DFT results

Formula, Symmetry, Case, Functional, Result
In3Al3Sb2As4, P3m1, -1% biaxial strain in the (11-20) plane, MACE-MPA-0 (machine-learned potential), "energy relative to the unstrained cell 1.792 meV/atom; mean in-plane stress, positive in tension -1.014 GPa"
BiInS3, P21/m, -, r²SCAN, lattice constant a 6.600 Å; lattice constant b 3.902 Å; lattice constant c 9.960 Å; density 5.437 g/cm³; mean distance to the nearest neighbour 2.647 Å; β of the conventional cell 90.55 °